Calculated properties

* GdAu2Li (space group Fm-3m, no. 225): PBEsol max. atomic spin moment ms 7.040 μ_B
* Mn3NP (space group Cmcm, no. 63), spin polarization neglected: HSE06 volume 9.6 Å³ per atom
* Cs2YbBrCl3 (space group Cmme, no. 67): r2SCAN (remark: doubtful) harmonic average of the effective mass of holes over crystal directions 1.326 m_0
* Ba3Sc2Cr2As2O5 (space group I4/mmm): r2SCAN D(E) averaged from about 0.4 eV below to about 0.4 eV above EF 0.265 states/eV per atom, max. atomic spin moment ms 3.449 μ_B
* La3RuSn (space group Pm-3m, no. 221): r2SCAN bulk modulus K 57 GPa
* Y2PtPd3 (space group R-3m): MACE-MPA-0 (machine-learned potential) G_VRH 47.72 GPa, Young's modulus (Voigt–Reuss–Hill average) 127.2 GPa, C11 192.5 GPa, C12 97.77 GPa, C13 87.15 GPa, C33 216.8 GPa
* CrSiO3 (space group Pmma, no. 51), 120° spin spiral: optB86b-vdW+U magnetic moment per atom 0.00 Bohr magnetons per atom
* La3In2Ga (space group P-3m1, no. 164), -0.8% biaxial strain parallel to (11-20): r2SCAN+rVV10 D(E) averaged from about 0.2 eV below to about 0.2 eV above EF 0.448 states/eV per atom, E_strained − E_unstrained 1.393 meV atom⁻¹, average of the two in-plane principal stresses (tension taken as positive) -0.953 GPa